We ran r²SCAN on Pt2CuAl (P4/mmm) and found that its basal-plane ρe-ph at 300 K is 12.35 μΩ cm, its c-axis resistivity due to electron-phonon scattering at 300 K is 9.003 μΩ cm, its EPC constant λ is 0.171 and its mean free path of electrons at 300 K is 19.56 nm.
We ran PBEsol on TiTaAl6 (P4/mmm) and found that its basal-plane ρe-ph at 300 K is 15.21 μΩ cm, its c-axis resistivity due to electron-phonon scattering at 300 K is 19.25 μΩ cm, its EPC constant λ is 0.113 and its mean free path of electrons at 300 K is 17.39 nm.
We ran PBEsol on RuNi3Si8 (Pm-3m) (under biaxial strain of +2.4% in the (001) plane) and found that its basal-plane ρe-ph at 300 K is 13.78 μΩ cm, its c-axis resistivity due to electron-phonon scattering at 300 K is 14.29 μΩ cm, its EPC constant λ is 0.249 and its mean free path of electrons at 300 K is 15.37 nm.
We ran PBEsol on MgRh5 (P-62m) (fixed MgCu5 cell) and found that its basal-plane ρe-ph at 300 K is 20.78 μΩ cm, its c-axis resistivity due to electron-phonon scattering at 300 K is 13.93 μΩ cm, its EPC constant λ is 0.179 and its mean free path of electrons at 300 K is 8.467 nm.
We ran r²SCAN on V4CN (P-3m1) and found that its basal-plane ρe-ph at 300 K is 22.64 μΩ cm, its c-axis resistivity due to electron-phonon scattering at 300 K is 17.58 μΩ cm, its EPC constant λ is 0.360 and its mean free path of electrons at 300 K is 5.827 nm.
When ZrRh2Ga (I4/mmm) is calculated with r²SCAN, the basal-plane ρe-ph at 300 K is 81.66 μΩ cm, the c-axis resistivity due to electron-phonon scattering at 300 K is 7.227 μΩ cm, the EPC constant λ is 0.294 and the mean free path of electrons at 300 K is 11.06 nm.
We ran r²SCAN on NbWC (P3m1) and found that its basal-plane ρe-ph at 300 K is 13.44 μΩ cm, its c-axis resistivity due to electron-phonon scattering at 300 K is 10.34 μΩ cm, its EPC constant λ is 0.375 and its mean free path of electrons at 300 K is 9.159 nm.
We ran r²SCAN on YTaGa (P4/nmm) and found that its basal-plane ρe-ph at 300 K is 17.06 μΩ cm, its c-axis resistivity due to electron-phonon scattering at 300 K is 267.8 μΩ cm, its EPC constant λ is 0.225 and its mean free path of electrons at 300 K is 9.215 nm.
When Ga3NPAs (P3m1) (pressurized to 5 GPa) is calculated with PBEsol (remark: doubtful), the basal-plane ρe-ph at 300 K is 62.90 μΩ cm, the c-axis resistivity due to electron-phonon scattering at 300 K is 127.1 μΩ cm, the EPC constant λ is 0.188 and the mean free path of electrons at 300 K is 13.07 nm.
We ran r²SCAN on LaRuBN (P4/nmm) (remark: doubtful) and found that its basal-plane ρe-ph at 300 K is 26.30 μΩ cm and its EPC constant λ is 0.798.
When Mg3TiAg4 (P4/mmm) (fixed Mg3ScAg4 cell) is calculated with r²SCAN, the basal-plane ρe-ph at 300 K is 23.82 μΩ cm, the c-axis resistivity due to electron-phonon scattering at 300 K is 19.16 μΩ cm, the EPC constant λ is 0.304 and the mean free path of electrons at 300 K is 7.049 nm.
We ran r²SCAN on MgAgCu2 (I-4m2) and found that its basal-plane ρe-ph at 300 K is 3.846 μΩ cm, its c-axis resistivity due to electron-phonon scattering at 300 K is 3.624 μΩ cm, its EPC constant λ is 0.230 and its mean free path of electrons at 300 K is 22.04 nm.